Simulation summary

1. Rb2TlInH4 [C2/m]: r2SCAN net magnetization 0.00 Bohr magnetons per atom
2. MgFe2Mo2O8Cl2 [No. 12]: r2SCAN+U volume per atom 16.7 Å³/atom
3. Ba3Bi2Si3O12 [No. 147]: HSEsol computed minimum vertical gap between the valence and conduction bands 4.58 eV, computed band gap including spin-orbit coupling 4.05 eV, ρ 5.82 g/cm³, energy relative to competing phases 42 meV per atom
4. RhSbSe [No. 198]: r2SCAN+D4 net magnetization 0.00 Bohr magnetons per atom
5. HfMnSb2 [No. 164]: r2SCAN volume per atom 23.4 Å³/atom
6. potassium hexahydro-closo-hexaborate [No. 225]: r2SCAN ρ 1.46 g/cm³, energy relative to competing phases 33 meV per atom, atomization energy per atom 4.13 eV atom⁻¹
7. NaLiAuBi [Pmmn]: r2SCAN+rVV10 ΔEf -0.41 eV atom⁻¹
8. Li4Y3Mg3Si4 [No. 71]: PBE ΔEf -0.37 eV atom⁻¹
9. sodium iron trifluoride [No. 63], element: Na: r2SCAN average Na binding energy 2.97 eV atom⁻¹, average voltage for complete sodium deintercalation 2.97 V, volume expansion on Na insertion, relative to the empty host 7.2 %, E_hull of the fully Na-depleted phase (that phase excluded from the hull) 97 meV per atom, average deinsertion voltage Vav (100% of Na removed) 2.97 V
10. HfNi3Al2 [No. 194]: r2SCAN ρ 8.45 g/cm³, atomization energy per atom 5.23 eV atom⁻¹, N(EF) 0.55 per eV per atom
11. cobalt dioxide [No. 12]: r2SCAN net magnetization 0.00 Bohr magnetons per atom
12. Cs2TlSb3 [P63/mmc]: PBEsol volume per atom 36.9 Å³/atom
13. K2HgSnSe4 [No. 121]: PBE ΔEf -0.73 eV atom⁻¹
14. FeCoAl2 [No. 225], ISPIN = 1: r2SCAN ΔEf -0.33 eV atom⁻¹
15. Sr2Lu6O11 [No. 12]: HSE06 computed minimum vertical gap between the valence and conduction bands 5.34 eV, ρ 8.71 g/cm³, energy relative to competing phases 36 meV per atom
16. La2NiZrO6 [P21/c]: PBE maximum on-site magnetic moment 1.55 Bohr magnetons, saturation magnetisation μ_0M_s 0.00 T, ferromagnetic stabilization energy relative to the lowest competing magnetic order -13 meV per magnetic atom